According to r²SCAN+rVV10, orthorhombic Lu2BaTe4 (Pnma, orthorhombic) (at 300 K) has a median speed of the phonons responsible for heat conduction along the hardest heat-flow direction of 1.2 km/s and a median lifetime of the phonons responsible for heat conduction along the hardest heat-flow direction of 19 ps.
At the r²SCAN+rVV10 and r²SCAN level, ZnIn2Te4 (I-4) (remark: signs depend on the cell's orientation) shows a piezoelectric coefficient e14 of -0.13 C m⁻², a piezoelectric coefficient e15 of 0.05 C m⁻², a piezoelectric coefficient e31 of 0.03 C m⁻² and a piezoelectric coefficient e36 of -0.15 C m⁻².